The ligand transfer F* + SOCl2 → Cl* + SOFCl, which hands Cl to a top Zr atom (originally bonded to 6 F) on β-ZrF4 (-111) facet (A = 1.80 nm² per surface cell) was studied in rev-vdW-DF2//r²SCAN+rVV10 (remark: not checked against measurements; includes a rearrangement after desorption), where its desorption energy of the volatile product equals -0.31 eV.
Within PBEsol, the band of the O-H stretch of weakly hydrogen-bonded OH bonded to Si (one mode per cell) at the reacting site before the step O-Hf(C5H5)(OH)2* + H2O → O-Hf(OH)3* + CpH (earlier: HfCp(NMe2)3 binds at O-H and loses NMe2 as HNMe2, then H2O replaces the grafted group's NMe2 with OH, releasing HNMe2 (twice)) on α-cristobalite SiO2(101) surface with 4.9 single silanol groups per nm² (A_cell = 1.6 nm²) (remark: not checked against measurements) is found to have an out-of-plane IR intensity per cell of 12 km/mol.
An N atom (bonded to C and N, and to Zr of the surface) of intact adsorbed 1,2,4-triazole on hydroxylated monoclinic ZrO2(-111) surface (4.5 bridging OH/nm²) (adsorption density 0.75 nm⁻²) was studied in HSE06 ΔSCF on r²SCAN+rVV10 geometries (remark: its lab check passed, but had no case like this), where its N 1s binding energy (referenced to the vacuum level of the adsorbate-free surface, calibrated to one measured line) equals 405.19 eV.
Within harmonic transition-state theory on RPBE//rev-vdW-DF2, the reaction CH3OH* → CH3* + OH* on Ru(0001) precovered with 1.3 cod per nm² (1.59 nm² cell, cod: 1,5-cyclooctadiene) is found to have a log10 of the forward rate constant in s⁻¹ at 200 °C of -2.3, a log10 of the forward rate constant in s⁻¹ at 300 °C of 0.5, a log10 of the forward rate constant in s⁻¹ at 400 °C of 2.5, a log10 of the reverse reaction rate per site in s⁻¹ at unit coverages and 300 °C of -3.2 and a log10 of the reactive sticking probability at 300 °C, assuming no blocking by the layer of -16.2.